Calculated properties

With HSE06 on r2SCAN geometries, we obtain for interstitial Ni at the threading screw (c-type) dislocation in aluminum nitride AlN in P6₃mc, hexagonal (pure screw, b = [0001] along its own line, minimum-energy core found, single defect in a cell 10.0 Å long along the line) (remark: not checked against measurements) a most stable charge state at the dislocation core with the Fermi level at mid-gap of 0.00 e, an equilibrium charge state q in the bulk for EF = E_VBM + Eg/2 of 1 e, a Fermi level above the bulk VBM at which the defect at the core changes between charge states +1 and 0 of 2.37 eV, a Fermi level above the bulk VBM at which the defect at the core changes between charge states 0 and -2 of 3.73 eV, a charge transition level ε(+2/+1) in the bulk, relative to the VBM of 1.90 eV and a charge transition level ε(+1/0) in the bulk, relative to the VBM of 3.02 eV. With r2SCAN+rVV10 on r2SCAN geometries, we obtain for a single interstitial Ga atom in a-LaAlO₃ (EF = Eg/2 above the VBM) (remark: not checked against measurements; a learned potential made the glass) a stable charge state q of 3 e.